Simulation summary

Within r2SCAN+rVV10, ζ-Fe2N-type W2C(010) on a B2 NdCd(111) substrate is found to have a separation work of 3.53 J/m2, a d_min (film–substrate) of 2.52 Å and a contact potential of 1.84 eV.
Within r2SCAN with HSE06 band edges, interstitial Ba in BaGe4O9 in P321 (in the growth that favours it most) (remark: The perfect crystal gains by a distortion that a defect or a carrier set off in another calculation, so it is probably unstable at 0 K, and these numbers are for the undistorted form) is found to have a charge-state +2 formation energy (EF at the VB maximum) of -3.77 eV.
Within r2SCAN with spin–orbit coupling, MnAu2Zn3 in Cmmm, #65 is found to have a manganese orbital moment m_orb for S ∥ a of 0.008 μB, a gold orbital moment m_orb for S ∥ a of 0.023 μB and a Mn orbital moment for magnetization along the c axis of 0.003 μB.
197Au Mössbauer spectroscopy of ErAuSn in P6_3mc, #186 was studied in r²SCAN, where its QS(Au) equals 0.30 mm/s, its gold electric field gradient (Vzz) equals 2.81 ×10²¹ V/m² and its quadrupole asymmetry parameter for gold equals 0.00.
Within r²SCAN, CaCu2Ga2 in P4/nmm is found to have a 12 component of the elastic stiffness tensor in Voigt notation of 27.8 GPa and a 33 component of the elastic stiffness tensor in Voigt notation of 98.9 GPa.
A vanadium atom occupying a Hf lattice site in HfSnSi2O7 in C2, #5 was studied in r2SCAN with HSE06 band edges, where its ZPL position for hole capture by a center of charge -2 equals 2.45 eV, its relaxation energy for hole capture in charge state -2 equals 1.08 eV, its average phonon energy ⟨ħω⟩ for hole trapping at a defect of charge -2 equals 75 meV, its S (Huang–Rhys, lower bound) for h⁺ capture at q = -2 equals 14.5, its classical activation energy for non-radiative capture of a hole by the defect with charge -2 equals 0.43 eV and its Eem (radiative h⁺ capture, initial charge -2) equals 1.36 eV.
Within r2SCAN with HSE06 band edges, Nb on Hf's site in tetragonal SrHfO3 in I4/mcm (in the growth that favours it most) (remark: further charges may be stable; The perfect crystal gains by a distortion that a defect or a carrier set off in another calculation, so it is probably unstable at 0 K, and these numbers are for the undistorted form) is found to have a charge-state +1 formation energy (EF at the VB maximum) of -3.96 eV, a charge-state 0 formation energy (EF at the VB maximum) of 0.52 eV, a charge-state -1 formation energy (EF at the VB maximum) of 5.39 eV and a charge-state -2 formation energy (EF at the VB maximum) of 10.79 eV.
Within r2SCAN+rVV10, monoclinic AlGa3N4(010) [wurtzite (11-20)] on a cubic Cu3VS4(100) substrate is found to have a separation work of 0.99 J/m2 and an interface dipole (ID) of 0.18 eV.
tetragonal Pt2Si(112) on a tetragonal Pb2ZrTiO6(100) [perovskite (110)] substrate was studied in r2SCAN+rVV10 (remark: this method failed a lab check: work of separation), where its separation work equals 1.23 J/m2.
Within HSE06 with spin–orbit coupling, negative charge carriers (e⁻) in LaMgB3O7 in Cmme, #67 is found to have a thermoelectric power (TEP) at 300 K with doping of 1e+18 per cubic centimetre of -664 μV/K, a thermoelectric power (TEP) at 300 K with doping of 1e+19 per cubic centimetre of -466 μV/K, a thermoelectric power (TEP) at 300 K with doping of 1e+20 per cubic centimetre of -271 μV/K and a thermoelectric power (TEP) at 300 K with doping of 1e+21 per cubic centimetre of -102 μV/K.
Holes in WMo2Se6 in P3m1 was studied in r2SCAN with spin–orbit coupling (remark: The undoped crystal's own electrons and holes change the coefficient by 10 μV/K or more up to 10¹⁸ per cm³ at 900 K, and the second set's often at heavier doping and lower temperature too. Those values hang on the gap, and on giving electrons and holes the same relaxation time. r2SCAN usually makes a gap too narrow. HSE06 gives these bands a gap of 1.30 eV), where its maximum S²σ/τ at 300 K equals 4.9 ×10¹⁰ W/(m K² s), its maximum S²σ/τ at 600 K equals 12 ×10¹⁰ W/(m K² s) and its maximum S²σ/τ at 900 K equals 25 ×10¹⁰ W/(m K² s).
Within r2SCAN with spin–orbit coupling, Ag2Cr3SbS8 in R-3m is found to have a magnetocrystalline anisotropy K of -0.10 MJ/m³ and a magnetocrystalline anisotropy (MCA) of -0.059 meV per magnetic atom.
MnTiF6·6H2O in R-3, #148 was studied in r2SCAN with spin–orbit coupling, where its magnetocrystalline anisotropy K equals 0.0002 MJ/m³ and its magnetocrystalline anisotropy (MCA) equals 0.0003 meV per magnetic atom.
Within r2SCAN with HSE06 band edges, interstitial Nb in monoclinic aluminium niobate (Δμ at the growth limit of lowest defect ΔHf) is found to have a charge-state +5 formation energy (EF at the VB maximum) of -10.02 eV, a charge-state +4 formation energy (EF at the VB maximum) of -8.00 eV, a charge-state +3 formation energy (EF at the VB maximum) of -5.80 eV, a charge-state +2 formation energy (EF at the VB maximum) of -2.91 eV and a charge-state +1 formation energy (EF at the VB maximum) of 0.85 eV.
Zr2FeRu in P4/mmm, #123 was studied in r2SCAN with spin–orbit coupling, where its magnetocrystalline anisotropy K equals -0.17 MJ/m³ and its magnetocrystalline anisotropy (MCA) equals -0.070 meV per magnetic atom.
Within r²SCAN, Sr3ZnPtO6 in R-3c, #167 is found to have an αa (300 K) of 14.4 ppm/K, a thermal expansion coefficient along the b axis at 300 K of 14.4 ppm/K and a lattice thermal expansion coefficient (1/c)(dc/dT) at 300 K of 12.0 ppm/K.
Hole-type charge carriers in LiCa2SiN3 in P2_1/c, #14 was studied in HSE06 with spin–orbit coupling, where its maximum S²σ/τ at 600 K equals 19 ×10¹⁰ W/(m K² s).
Interstitial Mn in silver permanganate in P2_1/c, #14 was studied in r2SCAN with HSE06 band edges, where its (+/0) thermodynamic transition level below the conduction band edge equals 0.47 eV.
Within r²SCAN, Ca6Zn2Ga in Immm is found to have an average Bader volume per Ca atom of 19.5 Å^3, an average Bader volume per Zn atom of 47.8 Å^3 and an average Bader volume per Ga atom of 59.9 Å^3.
Within r2SCAN with spin–orbit coupling, La2AgCuO2S2 in P-4m2 is found to have an intrinsic σ/τ at 900 K of 6.2e-05 ×10¹⁸ per Ω m s.
Within r2SCAN shifted to the HSE06 gap, RbOsO3 in P6_3/mmc, #194 is found to have a no(589 nm) of 2.02 and a refractive index along the c axis at 589 nm of 5.80.
Within r2SCAN with spin–orbit coupling, Cr2Rh9Zn in P4/mmm, #123 is found to have a Cr orbital moment for magnetization along the c axis of 0.018 μB and a chromium orbital moment m_orb for S ∥ a of 0.014 μB.
the orthorhombic PdSe2(001)/tetragonal Ba2ZnN2(001) heterojunction was studied in r2SCAN+rVV10 with HSE06 band edges, where its conduction band step from Ba2ZnN2 to PdSe2 equals -0.64 eV.
La2Pt4AuP3 in P-4m2, #115 was studied in r²SCAN, where its quadrupole asymmetry parameter for lanthanum equals 0.11, its gold electric field gradient (Vzz) equals 7.60 ×10²¹ V/m² and its quadrupole asymmetry parameter for gold equals 0.00.